DFT results

alpha-Al2O3 in R-3c, Ge on Al's site, charge 0, spin 1/2, about C3 symmetry, nucleus: Al with 6 O at 1.84 to 1.98 Å, 2.85 Å from the atom with the most spin, mean of 3 alike / HSE06 hybrid DFT (remark: this charge is never the stable one; the isotropic part lacks core polarization) / principal ²⁷Al hyperfine value (smallest in size) -3.40 MHz / principal ²⁷Al hyperfine value (middle in size) -4.65 MHz / principal ²⁷Al hyperfine value (largest in size) -4.90 MHz
AlN, phosphorus incorporated on the nitrogen sublattice, charge +1, spin 1/2, about C3v symmetry, nucleus: Al with 4 N at 1.88 to 1.90 Å, 3.63 Å from the atom with the most spin, mean of 6 alike / HSE06 hybrid DFT (remark: the isotropic part lacks core polarization) / principal ²⁷Al hyperfine value (smallest in size) -1.30 MHz / principal ²⁷Al hyperfine value (middle in size) -2.14 MHz / principal ²⁷Al hyperfine value (largest in size) -2.24 MHz